monoclinic MnPdSb<sub>4</sub> in P2/m, 90-degree spiral spin configuration | PBEsol (remark: doubtful) | energy relative to the parallel start 13.01 meV per Mn atom
high-pressure clinoenstatite (MgSiO<sub>3</sub>), sheared by +1.8% between the [001] and [010] axes | TASK (remark: doubtful) | hole mass (harmonic mean over directions) 2.898 m_e
tetragonal Pt<sub>4</sub>Cu<sub>3</sub>Al in I4/mmm, ε<sub>biax</sub> = -2% in the (001) plane | PBEsol | density of states within about 0.2 eV of the Fermi level 0.421 states/eV per atom | energy relative to the unstrained cell 6.585 meV/atom | mean in-plane stress, positive in tension -4.142 GPa
rhombohedral SrCaO<sub>2</sub> in R-3m, ε<sub>biax</sub> = +2% in the (0001) plane | LDA | calculated band gap 3.3 eV